{"formula": "Ba2In2O5", "sg": "C2/m", "xc": "DFT (LDA)", "remark": "doubtful: it includes the strain energy of another functional's geometry", "formation energy from the elements [eV per atom]": -2.28}